DFT results

NaBiHf2O6 [Imm2, No. 44], uniaxial strain ε = -2% along [001] / r2SCAN (remark: without LO-TO splitting) / highest phonon wavenumber at q = 0 (without LO–TO splitting) 804 cm⁻¹
Cu4Hg2SiGeS8 [Pm], +1% uniaxial strain along [100], other dimensions held / r2SCAN+SOC / calculated smallest direct gap 0.520 eV
Ru3RhSn8 [P422, No. 89], biaxially strained by +2% in the (100) plane, cell otherwise fixed / PBEsol / average nearest-neighbour interatomic distance 2.799 Å / shortest Sn–X distance (X in the first shell) 2.788 Å / maximum distance from Sn to its first-shell neighbors 3.627 Å
CaRh3GaGe [P-6m2, No. 187] / optB88-vdW (remark: doubtful) / average DOS within approximately ±0.2 eV of the Fermi level 0.573 states/eV per atom
ordered ZnS0.4Se0.2Te0.4 [R3m, No. 160] / HSE06 / mean atomic volume 24.1 Å^3/atom
Ga2TeS4 [C2/m] / r2SCAN+D3(BJ) / lowest Γ-point phonon frequency excluding acoustic modes (imaginary reported as negative) 44.53 cm⁻¹
Y2Pt3AuAl2 [P3m1] / TM / average DOS within approximately ±0.2 eV of the Fermi level 0.541 states/eV per atom
CaHfO3 (calcium hafnate) [R-3, No. 148] / r2SCAN+D3(BJ) / mean atomic volume 13.4 Å^3/atom
ZrSn3Te5Se3 [P1, No. 1] / HSE06 / average DOS within approximately ±0.4 eV of the Fermi level 0.377 states/eV per atom
Pb6S5Te [C2/m, No. 12] / r2SCAN / lowest Γ-point phonon frequency excluding acoustic modes (imaginary reported as negative) -37.33 cm⁻¹
MgB2GeN4 [I-42m, No. 121], 16 GPa / HSE06 / calculated energy gap 4.51 eV
Sc3BiAs4O16 [P2, No. 3] / PBEsol / mean atomic volume 11.2 Å^3/atom
NbWV4 [F-43m] / HSE06 / calculated energy gap 0.00 eV
WRh2Al [I4/mmm, No. 139], cell parameters taken from TaRh2Al / optPBE-vdW / calculated energy gap 0.00 eV
rhombohedral BFO, biaxially strained by +2% in the (10-10) plane, cell otherwise fixed / PBEsol (remark: without LO-TO splitting) / highest phonon wavenumber at q = 0 (without LO–TO splitting) 543 cm⁻¹ [expt.: unstrained BiFeO3 (rhombohedral R3c): highest zone-centre phonon = 525 cm⁻¹ (bulk sample, E mode, Raman spectroscopy)]
CaMgBiI [R-3m, No. 166] / PET-MAD-S 1.6+D3(BJ) (machine-learned potential) (remark: without LO-TO splitting) / highest phonon wavenumber at q = 0 (without LO–TO splitting) 240 cm⁻¹